{"compound": "Ge2 Mn2 Pr1", "space_group": "I4/mmm, No. 139", "system": "(100) surface, 3.9 Å film", "method": "mBEEF", "net magnetic moment μ [Bohr magnetons per atom]": 2.0}
{"compound": "As4 Ca1 Hf1 Y2", "space_group": "P2/m, No. 10", "system": "tantalum substitutional on hafnium (Ta(Hf)), 1 in 4", "method": "r2SCAN meta-GGA", "unit-cell edge length a [Å]": 6.946, "cell parameter along the b axis [Å]": 4.031, "lattice constant c [Å]": 7.040, "average of the 6 shortest interatomic distances from the doping site [Å]": 2.711, "change in average atomic volume [%]": -0.959}
{"compound": "AgCu2PS4", "space_group": "Pmn21", "method": "AM05+U", "theoretical widest gap in the density of states around EF [eV]": 1.535, "theoretical highest occupied to lowest unoccupied eigenvalue gap [eV]": 1.535}
{"compound": "Ba4 Cl1 Sb1 Te2", "space_group": "I4/mmm, No. 139", "system": "(100) surface, 10.3 Å film", "method": "r2SCAN+D3(BJ)-ATM", "E_vac − E_CBM [eV]": 2.3}
{"compound": "Cu2 Ga1 Ge1 La1", "space_group": "P4/nmm, No. 129", "method": "r2SCAN meta-GGA", "density of electronic states g(E) within roughly 0.4 eV on either side of the Fermi level [states/eV per atom]": 0.404}
{"compound": "ScPdSi", "space_group": "Pnma", "system": "Sn substituting for Si, 1 in 8", "method": "r2SCAN meta-GGA", "unit-cell edge length a [Å]": 6.619, "cell parameter along the b axis [Å]": 4.148, "lattice constant c [Å]": 7.425, "average of the 9 shortest interatomic distances from the doping site [Å]": 2.841, "change in average atomic volume [%]": 2.876}
{"compound": "C6 Hf4 Nb1 Ti1", "space_group": "P3m1, No. 156", "system": "oxygen substitutional on carbon (O(C)) (site 1 of 6), 1 in 24", "method": "MACE-MPA-0 (machine-learned potential)", "substitution energy [eV]": -3.9}
{"compound": "NaAlPO4F", "space_group": "C2/c", "system": "Ge substituting for P, 1 in 4", "method": "PET-OMat-S (machine-learned potential)", "substitution energy [eV]": 4.7}
{"compound": "Cu5 Pd4", "space_group": "I4/mmm, No. 139", "method": "EAM (force field)", "elastic stiffness constant C44 [GPa]": 64.07, "Poisson's ratio (Voigt–Reuss–Hill average)": 0.384, "longitudinal sound speed in the polycrystalline material [km s⁻¹]": 4.339, "transverse elastic wave velocity in the polycrystal [km s⁻¹]": 1.880, "elastic Debye temperature θD [K]": 266.8}
{"compound": "Ca1 Cu1 O2", "space_group": "P4/mmm, No. 123", "lab value": "band gap 1.5 eV", "method": "mBEEF", "theoretical band-gap energy [eV]": 0.0}
{"compound": "MnCo4Ni4", "space_group": "I4/mmm", "system": "(100) surface, 14.8 Å film", "method": "HSE12", "theoretical band-gap energy [eV]": 0.0}
{"compound": "Al3 Hf1 Ni1 Pt2 Zr2", "space_group": "Amm2, No. 38", "method": "SevenNet-l3i5 (machine-learned potential)", "average volume per atom [Å³/atom]": 17}
{"compound": "H4 I1 Sb1", "space_group": "P4/nmm, No. 129", "method": "vdW-DF-C09", "bulk modulus B0 [GPa]": 21}
{"compound": "zinc blende ZnTe", "lab value": "band gap 2.26 eV (bulk)", "method": "vdW-DF3-opt1", "theoretical widest gap in the density of states around EF [eV]": 1.099, "theoretical highest occupied to lowest unoccupied eigenvalue gap [eV]": 1.099}
{"compound": "MgTiAuAg", "space_group": "F-43m", "system": "(110) surface, 4.6 Å film", "method": "HSE06 hybrid DFT", "density of electronic states g(E) within roughly 0.2 eV on either side of the Fermi level [states/eV per atom]": 0.562}
{"compound": "Al4 Ga1 In1 P6", "space_group": "P1, No. 1", "method": "TASK", "remark": "doubtful", "electron band mass [m0]": 0.34}
{"compound": "Mo2 Ni1 Ru3", "space_group": "P-6m2, No. 187", "system": "(11-20) surface, 5.4 Å film", "method": "DFT-LDA", "density of electronic states g(E) within roughly 0.2 eV on either side of the Fermi level [states/eV per atom]": 1.434, "largest atomic spin magnetic moment [μB]": 0.002}
{"compound": "Ge1 Pd5 Ru1 Si2", "space_group": "Amm2, No. 38", "system": "(110) surface, 3.5 Å film", "method": "r2SCAN meta-GGA", "vacuum work function [eV]": 4.6}
{"compound": "ZrTa2AlC4", "space_group": "P1", "method": "DFT (PBEsol)", "formation energy from the elements [eV per atom]": -0.5}
{"compound": "TlSbTeO6", "space_group": "P312", "system": "(11-20) surface, 10.6 Å film", "method": "r2SCAN meta-GGA", "ionization potential (IP) [eV]": 7.5}
{"compound": "ordered Ga0.8Al0.2As0.2Sb0.8", "space_group": "Cm, No. 8", "system": "neutral antisite antimony on the gallium sublattice (Sb(Ga)) (site 2 of 4), 30-atom cell", "method": "LAK", "remark": "doubtful: the k-points may have missed a band edge, or a crossing of bands", "theoretical highest occupied to lowest unoccupied eigenvalue gap [eV]": 0.303}
{"compound": "Sb2Te3", "space_group": "Fdd2", "system": "(110) surface, 9.5 Å film", "lab value": "bulk Sb2Te3 (R-3m): band gap 0.3 eV (300 K)", "method": "DFT-LDA", "theoretical band-gap energy [eV]": 0.5}
{"compound": "C3 N1 Ti3 V1", "space_group": "Cm, No. 8", "method": "HSE06 hybrid DFT", "density of electronic states g(E) within roughly 0.4 eV on either side of the Fermi level [states/eV per atom]": 0.255}
{"compound": "LiZnPO4", "space_group": "I-4", "method": "DFT (PBEsol)", "elastic Debye temperature θD [K]": 425.4}
{"compound": "barium hydride nitride", "space_group": "R3m, No. 160", "system": "carbon substitutional on nitrogen (C(N)), 1 in 7", "method": "r2SCAN+D3(BJ)", "theoretical widest gap in the density of states around EF [eV]": 0.677, "theoretical highest occupied to lowest unoccupied eigenvalue gap [eV]": 0.677}
{"compound": "lutetium(III) hydride", "space_group": "P-3c1, No. 165", "system": "zirconium substitutional on lutetium (Zr(Lu)), 1 in 6", "method": "optB88-vdW", "theoretical highest occupied to lowest unoccupied eigenvalue gap [eV]": 0.000}
{"compound": "W2TiVO8", "space_group": "Pmm2", "system": "neutral O vacancy (next to 1 V and 2 W), 24-atom cell", "method": "r2SCAN meta-GGA", "largest atomic spin magnetic moment [μB]": 1.409}
{"compound": "Ti2NbSn", "space_group": "P4/mmm", "system": "Ta substituting for Ti, 1 in 16", "method": "r2SCAN meta-GGA", "density of electronic states g(E) within roughly 0.4 eV on either side of the Fermi level [states/eV per atom]": 0.785}
{"compound": "ScPt5P", "space_group": "P4/mmm", "system": "neutral Pt-on-Sc antisite, 28-atom cell", "method": "r2SCAN+SOC", "density of electronic states g(E) within roughly 0.4 eV on either side of the Fermi level [states/eV per atom]": 0.412}
{"compound": "Ni2 O7 Y2", "space_group": "Fd-3m, No. 227", "system": "nitrogen substitutional on oxygen (N(O)) (next to 2 Ni), 1 in 28", "method": "DFT (PBEsol)", "remark": "doubtful: the cell isn't fully relaxed", "substitution energy [eV]": 3.7}
{"compound": "Al1 Ba1 Mg1 Pt2", "space_group": "I-4m2, No. 119", "method": "HSE06 hybrid DFT", "theoretical band-gap energy [eV]": 0.0}
{"compound": "Al2 Ga1 Zr1", "space_group": "P4/mmm, No. 123", "method": "MS-B86bl", "density of electronic states g(E) within roughly 0.4 eV on either side of the Fermi level [states/eV per atom]": 0.439}